Calculated properties

r²SCAN predicts that Mg3CdS4 [P-43m] has a photon energy at which the absorption coefficient reaches 10 μm⁻¹ of 4.313 eV, a R(589 nm) of 13.76 %, a n(589 nm) of 2.179, an extinction coefficient k at 589 nm of 0.000, a n(193 nm) of 2.784 and an extinction coefficient k at 193 nm of 1.374.